Simulation summary

We ran DFT (r2SCAN) on a Mn(i) center in rhombohedral AlF3 (remark: the guest may have taken a host atom's site) and found that its Bader charge on Mn for defect charge state q = +4 is 2.26 e, its Bader charge on Mn for defect charge state q = +3 is 2.04 e and its Bader charge on Mn for defect charge state q = -1 is -0.22 e.